DFT results

At the r2SCAN+rVV10 level, the (11-21) surface of MgBe4Te5 in P3m1 shows a surface energy per unit area of 0.47 J/m^2. According to r2SCAN+rVV10, a (0001)-oriented NiTe surface in R-3m (ISPIN = 1) has a surface energy per unit area of 0.29 J/m^2. According to r2SCAN, the (0 1 0) surface of GeVO(PO4) in Pna2_1 has a surface energy per unit area of 0.46 J/m^2. At the r2SCAN+rVV10 level, a (0001)-oriented Pb2Bi2Te5 surface in P-3m1 shows a surface energy per unit area of 0.15 J/m^2. At the r2SCAN level, a (1 3 0)-oriented Hf3SnC surface in Cmcm shows a surface energy per unit area of 1.70 J/m^2. At the r2SCAN+rVV10 level, the (310) surface of Tl2HgSiTe4 in I-42m shows a surface energy per unit area of 0.36 J/m^2. At the r2SCAN level, the (010) surface of LaNi in Cmcm (no spin) shows a surface energy per unit area of 0.60 J/m^2. According to r2SCAN+rVV10, a (11-22)-oriented Pr5AgSn3 surface in P6_3/mcm has a surface energy per unit area of 1.06 J/m^2. At the r2SCAN+rVV10 level, a (1 0 0)-oriented PdTe7Se32 surface in P1 shows a surface energy per unit area of 0.13 J/m^2. According to r2SCAN, the (100) surface of tetragonal BaTiO3 in P4mm has a surface energy per unit area of 1.18 J/m^2. At the r2SCAN+rVV10 level, a (10-17)-oriented Na2NbI6 surface in R-3 shows a surface energy per unit area of 0.16 J/m^2. At the r2SCAN level, the (041) surface of Be15FeO16 in Cm shows a surface energy per unit area of 1.35 J/m^2. According to r2SCAN+rVV10, a (1 0 2)-oriented AgZn2AlSe4 surface in I-42m has a surface energy per unit area of 0.55 J/m^2. According to r2SCAN, a (10-11)-oriented ZnTi3N2 surface in P6_3/mmc has a surface energy per unit area of 1.90 J/m^2. At the r2SCAN level, the (100) surface of Aurivillius-phase SrBi2Ta2O9 in Cmc21 shows a surface energy per unit area of 0.95 J/m^2. At the r2SCAN level, a (1 1 1)-oriented zincblende YN surface (remark: may be polar) shows a surface energy per unit area of 2.08 J/m^2.